PBEsol predicts that TaNb3V2C3 (Cm) (+6.75% shear strain between [001] and [010]) has an average DOS within approximately ±0.2 eV of the Fermi level of 0.430 states/eV per atom, a strain energy per atom of 17.34 meV atom⁻¹ and a tangential stress of 6.324 GPa.

LDA predicts that InGaO3 II (+3% strain along [0001], no Poisson relaxation) has a computed VBM–CBM gap of 1.28 eV. In experiments on unstrained InGaO3 (β-Ga2O3 type, C2/m), the band gap is 3.3 eV (approximate).

GW (G0W0@PBE) predicts that tetragonal PbTiO3 has a computed lowest direct band-gap energy E_dir of 4.427 eV.

LAK predicts that KFe2PBr (I4mm) (at 2 GPa) has a volume per atom of 20.8 Å3/atom.